compound & functional & remark & d$_{TS}$(ad–Cu), shortest, lowest-barrier hop [Å] & z$_{TS}$ − z$_{top}$(clean) for the lowest-barrier hop [Å] & q$_{Bader}$ at the saddle point of the easiest hop [e] & Hirshfeld spin moment (absolute value) of the diffusing adatom at the top of the lowest hopping barrier [μ_B] \\
\hline
single Cu adatom on Cu(100) with 25% of the surface-layer atoms replaced by Ta & r²SCAN+rVV10 & the added element's arrangement is assumed & 2.28 & 1.76 & -0.14 & 0.00 \\